Calculated properties

fluorinated m-HfO2(-111) at a coverage of 18.3 F atoms nm⁻², surface Hf atom (bonded to 3 O and 4 F, and to F of the adsorbate; 2.0 Å below the adsorbate-free surface's top heavy atom) beside reacted SF4 (split into F3S (with no bond to the surface) and F (on Hf)), 0.76 nm⁻² coverage / r2SCAN ΔSCF on r2SCAN+rVV10 geometries (remark: its lab check passed, but had no case like this; the surface is metastable, as it has a lower form; other products may be lower; less sure for a transition metal in a compound) / core-level Hf 4f7/2 binding-energy shift (relative to the substrate's own line): 1.05 eV / initial-state part of the Hf 4f7/2 shift (relative to the substrate's own line): 0.75 eV / final-state (screening) part of the Hf 4f7/2 shift (relative to the substrate's own line): 0.30 eV